Calculated properties

Cs2CuGaI6 (Imm2) by HSE06 => theoretical band gap 1.83 eV
BiRhRuO6 (P2_1/c), without spin polarization by r2SCAN+rVV10 => density 8.12 g/cm³, cohesive energy 4.68 eV/atom, states at Fermi level 0.346 per eV per atom
MnFeSe2I (P2_1/c) by r2SCAN+rVV10 => volume 25.2 Å³/atom
ordered CaMg0.75Cd0.25AsI (P-3m1), light: 450, lifetime: 1, gap: HSE06, bands: semilocal by HSE06, with r2SCAN's spin-orbit correction => theoretical band gap in the cell 2.12 eV
rutile molybdenum dioxide (P4_2/mnm) by r2SCAN+U => net moment 0.67 μB/atom
Al2Si2O7 (C2/m) by r2SCAN => density 3.43 g/cm³, energy above competing phases 81 meV/atom, cohesive energy 6.38 eV/atom; vs measured: Al2Si2O7 (metakaolinite): density 2.6 g/cm³ (298 K)
MgMo2N4 (R-3m) by r2SCAN => shear modulus 208 GPa, Young's modulus 505 GPa
BaMgCo4P4 (P4/mmm) by r2SCAN+rVV10 => density 5.74 g/cm³, energy above competing phases 38 meV/atom, cohesive energy 4.54 eV/atom, states at Fermi level 0.44 per eV per atom
ordered PtHg0.5Cd0.5 (P4/mmm) by r2SCAN => shear modulus 45 GPa, Young's modulus 125 GPa
Sc12Ni5In(100) surface (Immm), without spin polarization by r2SCAN => work function 2.93 eV
AgAlTi2O6 (P2_1/m) by r2SCAN => density 4.70 g/cm³, cohesive energy 6.04 eV/atom
Ta2WO8 (Cm) by r2SCAN => density 7.36 g/cm³, energy above competing phases 18 meV/atom, cohesive energy 7.03 eV/atom